{"compound": "La3Ir4Zn7", "space_group": "C2/m", "method": "r2SCAN meta-GGA", "mean La Bader volume [Å^3]": 20.7, "mean Ir Bader volume [Å^3]": 24.4, "mean Zn Bader volume [Å^3]": 14.8}
{"compound": "AgCuAl2O4", "space_group": "P-6m2", "method": "r2SCAN meta-GGA", "V_zz(Al) [×10²¹ V/m²]": 1.04, "electric field gradient asymmetry η at the aluminum nucleus": 0.00, "magnitude of C_Q(Al) [MHz]": 3.70, "highest zero-field quadrupole resonance frequency of the Al nuclei [MHz]": 1.11}